Calculated properties

At the r²SCAN level, HfO<sub>2</sub>:Ba (Pca2₁, 3.12% cation-site substitution, 1.56% of O sites vacant for charge balance) ((001) thin film under -3% epitaxial strain, equal biaxial, one Hf<sub>31</sub>BaO<sub>63</sub> SQS supercell, single-domain, Cartesian 1 along the longest lattice vector of the polar cell, 3 along +P with fluorite as the zero of polarization) (remark: not checked against measurements; functionals disagree widely) shows an out-of-plane d<sub>33</sub>,f of a substrate-clamped film of -0.96 pm/V.
At the GGA-PBEsol level, Hf<sub>0.5</sub>Zr<sub>0.5</sub>O<sub>2</sub>:Y (Pca2₁, 6.25% cation-site substitution, 1.56% of O sites vacant for charge balance) ((111) thin film under -2% epitaxial strain, equal biaxial, one Hf<sub>15</sub>Zr<sub>15</sub>Y<sub>2</sub>O<sub>63</sub> SQS supercell, single-domain, Cartesian 1 along the longest lattice vector of the polar cell, 3 along +P with fluorite as the zero of polarization) (remark: not checked against measurements) shows an out-of-plane d<sub>33</sub>,f of a substrate-clamped film of -3.28 pm/V.
According to r²SCAN, polar orthorhombic (Pca21) ZrO2 with Y on 6.25% of the cation sites and compensating vacancies on 1.56% of the O sites ((111) film at -3% biaxial strain, one quasi-random Zr30Y2O63 cell, single domain, axis 1 the long one and 3 along the polarization as counted from fluorite) (remark: not checked against measurements) has an out-of-plane d<sub>33</sub>,f of a substrate-clamped film of -7.07 pm/V.
According to DFT-LDA, HfO<sub>2</sub>:Mg (Pca2₁, 3.12% cation-site substitution, 1.56% of O sites vacant for charge balance) ((001) thin film under 0% epitaxial strain, equal biaxial, one Hf<sub>31</sub>MgO<sub>63</sub> SQS supercell, single-domain, Cartesian 1 along the longest lattice vector of the polar cell, 3 along +P with fluorite as the zero of polarization) (remark: not checked against measurements) has an out-of-plane d<sub>33</sub>,f of a substrate-clamped film of -3.32 pm/V.
At the r²SCAN level, polar orthorhombic (Pca21) HfO2 with Al on 12.5% of the cation sites, Ti on 6.25% of the cation sites and compensating vacancies on 3.12% of the O sites (stress-free, one quasi-random Hf26Al4Ti2O62 cell, single domain, axis 1 the long one and 3 along the polarization as counted from fluorite) (remark: not checked against measurements; the polar phase is strongly distorted) shows a piezoelectric strain coefficient d33,f of a laterally clamped film, along c of -5.84 pm/V.
At the r²SCAN level, Hf<sub>0.5</sub>Zr<sub>0.5</sub>O<sub>2</sub> (Pca2₁) doped with Ti at 6.25% of the cation sublattice ((111) thin film under -3% epitaxial strain, equal biaxial, one Hf<sub>15</sub>Zr<sub>15</sub>Ti<sub>2</sub>O<sub>64</sub> SQS supercell, single-domain, Cartesian 1 along the longest lattice vector of the polar cell, 3 along +P with fluorite as the zero of polarization) (remark: not checked against measurements) shows an out-of-plane d<sub>33</sub>,f of a substrate-clamped film of -3.90 pm/V.
According to GGA-PBEsol, ZrO<sub>2</sub>:Mg (Pca2₁, 6.25% cation-site substitution, 3.12% of O sites vacant for charge balance) ((001) thin film under +2% epitaxial strain, equal biaxial, one Zr<sub>30</sub>Mg<sub>2</sub>O<sub>62</sub> SQS supercell, single-domain, Cartesian 1 along the longest lattice vector of the polar cell, 3 along +P with fluorite as the zero of polarization) (remark: not checked against measurements) has an out-of-plane d<sub>33</sub>,f of a substrate-clamped film of -4.99 pm/V.
At the DFT-LDA level, polar orthorhombic (Pca21) Hf0.5Zr0.5O2 with Ca on 6.25% of the cation sites and compensating vacancies on 3.12% of the O sites ((001) film at -2% biaxial strain, one quasi-random Hf15Zr15Ca2O62 cell, single domain, axis 1 the long one and 3 along the polarization as counted from fluorite) (remark: not checked against measurements) shows an out-of-plane d<sub>33</sub>,f of a substrate-clamped film of -1.69 pm/V.
According to GGA-PBEsol, wurtzite AlN alloyed with In at 33.3% of the cation sites (single-domain (0001) epitaxial film, +3% biaxial strain, alloy modeled by one Al<sub>32</sub>In<sub>16</sub>N<sub>48</sub> SQS) (remark: the same calculation in r2SCAN+rVV10 missed its lab check) has an out-of-plane d<sub>33</sub>,f of a substrate-clamped film of 7.56 pm/V.
At the r2SCAN+rVV10 level, wurtzite GaN with La on 16.7% of the cation sites ((0001) film at -1% biaxial strain, one quasi-random Ga40La8N48 cell, single domain) (remark: this method missed its lab check) shows an out-of-plane d<sub>33</sub>,f of a substrate-clamped film of 2.61 pm/V.
According to r²SCAN, polar orthorhombic HfO<sub>2</sub> (space group Pca2_1) with 6.25% of the cations replaced by La and 6.25% by Ta ((001) thin film under -2% epitaxial strain, equal biaxial, one Hf<sub>28</sub>La<sub>2</sub>Ta<sub>2</sub>O<sub>64</sub> SQS supercell, single-domain, Cartesian 1 along the longest lattice vector of the polar cell, 3 along +P with fluorite as the zero of polarization) (remark: not checked against measurements) has an out-of-plane d<sub>33</sub>,f of a substrate-clamped film of -1.96 pm/V.
According to r2SCAN+rVV10, HfO<sub>2</sub>:Sr (Pca2₁, 3.12% cation-site substitution, 1.56% of O sites vacant for charge balance) ((111) thin film under -2% epitaxial strain, equal biaxial, one Hf<sub>31</sub>SrO<sub>63</sub> SQS supercell, single-domain, Cartesian 1 along the longest lattice vector of the polar cell, 3 along +P with fluorite as the zero of polarization) (remark: not checked against measurements) has an out-of-plane d<sub>33</sub>,f of a substrate-clamped film of -3.32 pm/V.
At the GGA-PBEsol level, wurtzite Al<sub>0.67</sub>Sc<sub>0.33</sub>N alloyed with La at 16.7% of the cation sites (single-domain (0001) epitaxial film, +2% biaxial strain, alloy modeled by one Al<sub>24</sub>Sc<sub>16</sub>La<sub>8</sub>N<sub>48</sub> SQS) (remark: the same calculation in r2SCAN+rVV10 missed its lab check) shows an out-of-plane d<sub>33</sub>,f of a substrate-clamped film of 16.81 pm/V.
According to DFT-LDA, wurtzite GaN alloyed with Y at 33.3% of the cation sites (single-domain (0001) epitaxial film, -2% biaxial strain, alloy modeled by one Ga<sub>32</sub>Y<sub>16</sub>N<sub>48</sub> SQS) (remark: the same calculation in r2SCAN+rVV10 missed its lab check) has an out-of-plane d<sub>33</sub>,f of a substrate-clamped film of 5.58 pm/V.
At the DFT-LDA level, Hf<sub>0.5</sub>Zr<sub>0.5</sub>O<sub>2</sub>:Ba (Pca2₁, 3.12% cation-site substitution, 1.56% of O sites vacant for charge balance) ((111) thin film under +1% epitaxial strain, equal biaxial, one Zr<sub>16</sub>Hf<sub>15</sub>BaO<sub>63</sub> SQS supercell, single-domain, Cartesian 1 along the longest lattice vector of the polar cell, 3 along +P with fluorite as the zero of polarization) (remark: not checked against measurements) shows an out-of-plane d<sub>33</sub>,f of a substrate-clamped film of -1.69 pm/V.
According to HSE, polar orthorhombic (Pca2_1) ZrO<sub>2</sub>, Gd on 6.25% of cation sites, Ti on 3.12% of cation sites, compensating O vacancies on 1.56% of O sites (fully relaxed, one Zr<sub>29</sub>Gd<sub>2</sub>TiO<sub>63</sub> special quasirandom structure (SQS), single-domain, x_1 along the long axis and x_3 along P, with P referenced to fluorite) (remark: not checked against measurements) has a piezoelectric strain coefficient d33,f of a laterally clamped film, along c of -5.56 pm/V.
According to r²SCAN, ZrO<sub>2</sub>:Y (Pca2₁, 12.5% cation-site substitution, 3.12% of O sites vacant for charge balance) ((111) thin film under +2% epitaxial strain, equal biaxial, one Zr<sub>28</sub>Y<sub>4</sub>O<sub>62</sub> SQS supercell, single-domain, Cartesian 1 along the longest lattice vector of the polar cell, 3 along +P with fluorite as the zero of polarization) (remark: not checked against measurements; the polar phase is strongly distorted; a more distorted form of the stress-free polar phase is lower; functionals disagree widely) has an out-of-plane d<sub>33</sub>,f of a substrate-clamped film of 7.46 pm/V.
According to DFT-LDA, wurtzite AlN alloyed with Sc at 41.7% of the cation sites (single-domain (0001) epitaxial film, 0% biaxial strain, alloy modeled by one Al<sub>28</sub>Sc<sub>20</sub>N<sub>48</sub> SQS) (remark: not checked against measurements; functionals disagree widely) has an out-of-plane d<sub>33</sub>,f of a substrate-clamped film of 26.02 pm/V.
According to GGA-PBEsol, wurtzite AlN with Mg on 16.7% of the cation sites and Ti on 16.7% of the cation sites ((0001) film at +3% biaxial strain, one quasi-random Al32Mg8Ti8N48 cell, single domain) (remark: the same calculation in r2SCAN+rVV10 missed its lab check; functionals disagree widely) has an out-of-plane d<sub>33</sub>,f of a substrate-clamped film of 26.54 pm/V.
At the DFT-LDA level, polar orthorhombic HfO<sub>2</sub> (S.G. 29, Pca21), 1.56% O site vacancies, uncompensated ((001) layer strained +2% along both in-plane axes, Hf<sub>32</sub>O<sub>63</sub> cell, single ferroelectric domain, long axis labeled 1, polarized along axis 3 relative to the fluorite structure) (remark: not checked against measurements) shows an out-of-plane d<sub>33</sub>,f of a substrate-clamped film of -6.21 pm/V.
At the GGA-PBEsol level, Hf<sub>0.5</sub>Zr<sub>0.5</sub>O<sub>2</sub>:Sc (Pca2₁, 6.25% cation-site substitution, 1.56% of O sites vacant for charge balance) ((001) thin film under 0% epitaxial strain, equal biaxial, one Hf<sub>15</sub>Zr<sub>15</sub>Sc<sub>2</sub>O<sub>63</sub> SQS supercell, single-domain, Cartesian 1 along the longest lattice vector of the polar cell, 3 along +P with fluorite as the zero of polarization) (remark: not checked against measurements) shows an out-of-plane d<sub>33</sub>,f of a substrate-clamped film of -3.34 pm/V.
At the GGA-PBEsol level, ZrO<sub>2</sub> (Pca2₁) doped with Si at 6.25% of the cation sublattice ((111) thin film under -1% epitaxial strain, equal biaxial, one Zr<sub>30</sub>Si<sub>2</sub>O<sub>64</sub> SQS supercell, single-domain, Cartesian 1 along the longest lattice vector of the polar cell, 3 along +P with fluorite as the zero of polarization) (remark: not checked against measurements) shows an out-of-plane d<sub>33</sub>,f of a substrate-clamped film of -5.40 pm/V.
According to DFT-LDA, Pca2₁ Hf<sub>0.5</sub>Zr<sub>0.5</sub>O<sub>2</sub> ((101) thin film under +3% epitaxial strain, equal biaxial, one Hf<sub>16</sub>Zr<sub>16</sub>O<sub>64</sub> SQS supercell, single-domain, Cartesian 1 along the longest lattice vector of the polar cell, 3 along +P with fluorite as the zero of polarization) (remark: not checked against measurements; functionals disagree widely) has an out-of-plane d<sub>33</sub>,f of a substrate-clamped film of -1.41 pm/V.
At the DFT-LDA level, polar orthorhombic ZrO<sub>2</sub> (space group Pca2_1) with 6.25% of the cations replaced by Y and 6.25% by Nb ((001) thin film under -2% epitaxial strain, equal biaxial, one Zr<sub>28</sub>Y<sub>2</sub>Nb<sub>2</sub>O<sub>64</sub> SQS supercell, single-domain, Cartesian 1 along the longest lattice vector of the polar cell, 3 along +P with fluorite as the zero of polarization) (remark: not checked against measurements) shows an out-of-plane d<sub>33</sub>,f of a substrate-clamped film of -3.11 pm/V.
According to r²SCAN, Pca2₁ ZrO<sub>2</sub> ((101) layer strained biaxially by 0%, no domain walls, long axis as 1 and polarization direction as 3, fluorite taken as the nonpolar reference) (remark: not checked against measurements) has an out-of-plane d<sub>33</sub>,f of a substrate-clamped film of -4.54 pm/V.
According to r2SCAN+rVV10, AlN in the wurtzite structure ((0001) thin film under -2% epitaxial strain, equal biaxial, single domain) (remark: not checked against measurements) has an out-of-plane d<sub>33</sub>,f of a substrate-clamped film of 2.65 pm/V.
At the DFT-LDA level, Zn-Si co-doped wurtzite AlN with 16.7% Zn and 16.7% Si on the cation sites (single-domain (0001) epitaxial film, 0% biaxial strain, alloy modeled by one Al<sub>32</sub>Zn<sub>8</sub>Si<sub>8</sub>N<sub>48</sub> SQS) (remark: the same calculation in r2SCAN+rVV10 missed its lab check) shows an out-of-plane d<sub>33</sub>,f of a substrate-clamped film of 3.47 pm/V.
At the r²SCAN level, ZrO<sub>2</sub>:Ba (Pca2₁, 3.12% cation-site substitution, 1.56% of O sites vacant for charge balance) ((001) thin film under 0% epitaxial strain, equal biaxial, one Zr<sub>31</sub>BaO<sub>63</sub> SQS supercell, single-domain, Cartesian 1 along the longest lattice vector of the polar cell, 3 along +P with fluorite as the zero of polarization) (remark: not checked against measurements) shows an out-of-plane d<sub>33</sub>,f of a substrate-clamped film of -4.01 pm/V.
At the GGA-PBEsol level, Hf<sub>0.5</sub>Zr<sub>0.5</sub>O<sub>2</sub> (Pca2₁) doped with Ce at 6.25% of the cation sublattice ((111) thin film under -3% epitaxial strain, equal biaxial, one Hf<sub>15</sub>Zr<sub>15</sub>Ce<sub>2</sub>O<sub>64</sub> SQS supercell, single-domain, Cartesian 1 along the longest lattice vector of the polar cell, 3 along +P with fluorite as the zero of polarization) (remark: not checked against measurements) shows an out-of-plane d<sub>33</sub>,f of a substrate-clamped film of -5.14 pm/V.
According to DFT-LDA, wurtzite Al<sub>0.67</sub>Sc<sub>0.33</sub>N alloyed with B at 8.33% of the cation sites (single-domain (0001) epitaxial film, -3% biaxial strain, alloy modeled by one Al<sub>28</sub>Sc<sub>16</sub>B<sub>4</sub>N<sub>48</sub> SQS) (remark: the same calculation in r2SCAN+rVV10 missed its lab check) has an out-of-plane d<sub>33</sub>,f of a substrate-clamped film of 6.38 pm/V.
At the HSE level, wurtzite ZnO with Y on 8.33% of the cation sites and compensating vacancies on 4.17% of the cation sites (stress-free, one quasi-random Zn42Y4O48 cell, single domain) (remark: the same calculation in r2SCAN+rVV10 missed its lab check; functionals disagree widely) shows a piezoelectric strain coefficient d33,f of a laterally clamped film, along c of 0.40 pm/V.
At the r2SCAN+rVV10 level, wurtzite GaN alloyed with La at 33.3% of the cation sites (single-domain (0001) epitaxial film, -2% biaxial strain, alloy modeled by one Ga<sub>32</sub>La<sub>16</sub>N<sub>48</sub> SQS) (remark: this method missed its lab check; functionals disagree widely) shows an out-of-plane d<sub>33</sub>,f of a substrate-clamped film of 1.13 pm/V.